Simulation summary

Compound	Case	Functional	Remark	Quadrupole coupling C_Q of ¹¹⁵In [MHz]	Field-gradient asymmetry η
low-density a-InGaZnO4 (ρ = 5.24 g/cm³)	In atom (bonded to 5 O; 2.12 Å from the defect) at an O vacancy (charge +2; the missing O was bonded to 2 In and 1 Zn; nearest metals In at 2.0 Å, In at 2.1 Å, Zn at 2.3 Å, Ga at 3.1 Å and Zn at 3.2 Å)	DFT (r2SCAN)	such values missed their lab check, which had only other elements; a learned potential made the glass; includes a lasting rearrangement of the glass	244	0.15